{"compound": "Tl3Cd2I7", "space_group": "Pbam", "method": "r²SCAN+rVV10", "Pugh ratio (K/G)": 2.19, "longitudinal elastic wave velocity (vl) [km s⁻¹]": 2.10, "transverse sound velocity [km s⁻¹]": 1.12, "average sound velocity [km s⁻¹]": 1.25, "Debye characteristic temperature [K]": 111, "lower limit of lattice thermal conductivity [W/m·K]": 0.21}